Computed values

spinel CoRh2S4, transition: Néel / r2SCAN fit to orders, mean field / T_N^MF (total-energy mapping): 421 K